First-principles data

1. InNaO in P4/mmm, tetragonal, (001) biaxial strain, ε = -0.75%: PBE+SOC density of states N(E) averaged over approximately E$_{F}$ ± 0.2 eV 0.222 states/eV per atom, Fermi velocity averaged over the Fermi surface 5.262 10⁵ m/s
2. NiSi2 in Fm-3m, -1.6% uniaxial strain along [001]: DFT (LDA) density of states N(E) averaged over approximately E$_{F}$ ± 0.2 eV 0.292 states/eV per atom, Fermi velocity averaged over the Fermi surface 6.650 10⁵ m/s, E$_{strained}$ − E$_{unstrained}$ 0.695 meV/atom, uniaxial stress (tension positive) -1.310 GPa
3. HfN$_{4}$Nb$_{2}$Zr in Pmmm, orthorhombic, +2.25% biaxial strain in (100), no Poisson relaxation: DFT-PBE density of states N(E) averaged over approximately E$_{F}$ ± 0.2 eV 0.480 states/eV per atom, E$_{strained}$ − E$_{unstrained}$ 20.42 meV/atom, mean in-plane stress σ$_{∥}$ (positive = tensile) 12.62 GPa
4. AuScSTe in R3m: revTPSS (remark: doubtful) density of states N(E) averaged over approximately E$_{F}$ ± 0.2 eV 0.043 states/eV per atom
5. WMoP3Sb in Cm, on the lattice of WMoP3As: WC density of states N(E) averaged over approximately E$_{F}$ ± 0.2 eV 0.180 states/eV per atom
6. BiCo$_{4}$In in P$\bar{6}$m2, hexagonal: DFT-PBEsol density of states N(E) averaged over approximately E$_{F}$ ± 0.2 eV 1.726 states/eV per atom, spin polarisation near the Fermi level -61.34 %, maximum site-projected spin moment 1.298 μB
7. CsCl-type CuZr, (111) biaxial strain, ε = +1%: DFT-PBEsol (remark: doubtful: the average over energy may be far from the value at the Fermi level itself, and can even change the other way) density of states N(E) averaged over approximately E$_{F}$ ± 0.2 eV 1.381 states/eV per atom
8. HfMn in Pm$\bar{3}$m, cubic: DFT-r2SCAN (remark: doubtful: the cell isn't fully relaxed) density of states N(E) averaged over approximately E$_{F}$ ± 0.2 eV 1.386 states/eV per atom, Fermi velocity averaged over the Fermi surface 3.656 10⁵ m/s, spin polarisation near the Fermi level -45.21 %, maximum site-projected spin moment 2.417 μB
9. CHfNTi in P4/mmm, tetragonal: DFT-PBE density of states N(E) averaged over approximately E$_{F}$ ± 0.2 eV 0.293 states/eV per atom, Fermi velocity averaged over the Fermi surface 6.691 10⁵ m/s, modulus of rigidity (Hill average) 188.9 GPa, polycrystalline Young's modulus (Hill) 455.6 GPa, c$_{11}$ 526.5 GPa, c$_{12}$ 166.0 GPa
10. CdGe2SiTe5 in P3m1, -2.4% biaxial strain in the (0001) plane, other dimensions held: r²SCAN+rVV10 density of states N(E) averaged over approximately E$_{F}$ ± 0.2 eV 0.507 states/eV per atom
11. Sn5ZnP2BiAs in Amm2: RPBE density of states N(E) averaged over approximately E$_{F}$ ± 0.2 eV 0.431 states/eV per atom
12. AsIn$_{2}$N in R3m, rhombohedral: DFT (LDA) density of states N(E) averaged over approximately E$_{F}$ ± 0.2 eV 0.177 states/eV per atom, Fermi velocity averaged over the Fermi surface 3.902 10⁵ m/s
13. AuAg3 in Cmmm: DFT-r2SCAN density of states N(E) averaged over approximately E$_{F}$ ± 0.2 eV 0.261 states/eV per atom
14. CsCl-type MnNi: WC density of states N(E) averaged over approximately E$_{F}$ ± 0.2 eV 0.783 states/eV per atom, Fermi velocity averaged over the Fermi surface 3.431 10⁵ m/s, spin polarisation near the Fermi level -63.59 %, maximum site-projected spin moment 3.377 μB
15. Au3Ag2Sn in C2/m, +2.4% biaxial strain in the (001) plane: DFT-PBE density of states N(E) averaged over approximately E$_{F}$ ± 0.2 eV 0.269 states/eV per atom
16. Au$_{4}$InSi in C2, monoclinic: DFT-PBE density of states N(E) averaged over approximately E$_{F}$ ± 0.2 eV 0.318 states/eV per atom
17. Al$_{2}$CaSi$_{2}$ in P$\bar{3}$m1, trigonal, (0001) biaxial strain, ε = +2%: DFT-r2SCAN density of states N(E) averaged over approximately E$_{F}$ ± 0.2 eV 0.109 states/eV per atom, E$_{strained}$ − E$_{unstrained}$ 8.691 meV/atom, mean in-plane stress σ$_{∥}$ (positive = tensile) 3.203 GPa
18. Mg2B in P42/mnm: DFT-PBEsol density of states N(E) averaged over approximately E$_{F}$ ± 0.2 eV 0.350 states/eV per atom
19. C$_{5}$GePb$_{4}$ in R3m, rhombohedral: DFT (LDA) density of states N(E) averaged over approximately E$_{F}$ ± 0.2 eV 0.443 states/eV per atom
20. BiCu$_{2}$Sn in Pmmn, orthorhombic: DFT-PBEsol density of states N(E) averaged over approximately E$_{F}$ ± 0.2 eV 0.386 states/eV per atom
21. Hf3VSe8, sheet: revPBE (remark: doubtful: the average over energy may be far from the value at the Fermi level itself, and can even change the other way) density of states N(E) averaged over approximately E$_{F}$ ± 0.2 eV 0.464 states/eV per atom
22. MgSiAs2 in R-3m: WC density of states N(E) averaged over approximately E$_{F}$ ± 0.2 eV 0.402 states/eV per atom, Fermi velocity averaged over the Fermi surface 6.558 10⁵ m/s
23. NbSe$_{2}$ (niobium diselenide), sheet: DFT-r2SCAN density of states N(E) averaged over approximately E$_{F}$ ± 0.2 eV 0.856 states/eV per atom
24. Pt2Pd2Si3Ge in Pm: DFT-PBE density of states N(E) averaged over approximately E$_{F}$ ± 0.2 eV 0.279 states/eV per atom
25. NiSi$_{4}$Ta$_{3}$ in Pm, monoclinic: DFT-PBEsol density of states N(E) averaged over approximately E$_{F}$ ± 0.2 eV 0.438 states/eV per atom
26. NbO$_{2}$ (niobium dioxide) in I4$_{1}$/amd, tetragonal: DFT-PBE density of states N(E) averaged over approximately E$_{F}$ ± 0.2 eV 0.235 states/eV per atom
27. S$_{4}$Zr$_{3}$ in Cmmm, orthorhombic, (100) biaxial strain, ε = +3%: DFT (LDA) density of states N(E) averaged over approximately E$_{F}$ ± 0.2 eV 0.463 states/eV per atom, mean in-plane stress σ$_{∥}$ (positive = tensile) 5.361 GPa
28. B20 manganese monosilicide, under uniaxial strain of +1.6% in the [111] direction: DFT-PBE density of states N(E) averaged over approximately E$_{F}$ ± 0.2 eV 0.647 states/eV per atom, spin polarisation near the Fermi level -39.44 %, maximum site-projected spin moment 0.960 μB [measured: unstrained MnSi (B20, P213): ordered moment 0.4 μB (for Mn, approximate, helical ordered state)]
29. FeS in P63/mmc: revTPSS density of states N(E) averaged over approximately E$_{F}$ ± 0.2 eV 0.884 states/eV per atom, Fermi velocity averaged over the Fermi surface 2.849 10⁵ m/s
30. YPtAl in P-62m: DFT (LDA) (remark: doubtful) density of states N(E) averaged over approximately E$_{F}$ ± 0.2 eV 0.703 states/eV per atom
31. CuInO$_{3}$ in R3m, rhombohedral: DFT (LDA) density of states N(E) averaged over approximately E$_{F}$ ± 0.2 eV 0.369 states/eV per atom
32. Ge$_{4}$NiPd$_{3}$ in Pm, monoclinic, P = 5 GPa: DFT-PBE density of states N(E) averaged over approximately E$_{F}$ ± 0.2 eV 0.295 states/eV per atom